First-principles data

| crystal | space group | method | remark | E_mix (ref. MgCd₃O₄ and MgCu₃O₄, both Cmmm) [meV/atom] |
|---|---|---|---|---|
| MgCd2CuO4 | Cmmm | SOGGA | doubtful: the cell and its end members may not have kept one structure | 68.99 |